amorphous SiO2 surface with an OH density of 4.1 nm⁻², reaction O-[C3H9Si]* + Mo(NMe2)4 → O-Mo(NMe2)3* + [C3H9Si]NMe2 (Mo(NMe2)4 = tetrakis(dimethylamido)molybdenum) at a full inhibitor layer of (dimethylamino)trimethylsilane (bound by SiMe3(NMe2) + H* → SiC3H9* + C2H7N; 2.8 per nm²), 1.45 nm² surface unit cell | r2SCAN+rVV10 (remark: not checked against measurements; one patch of a glass that a learned potential made; the slab has a lower form) | ETS relative to the separated reactants: 2.23 eV | transition-state energy relative to the adsorbed state: 2.73 eV | reaction energy including product desorption, relative to the separated reactants: 0.10 eV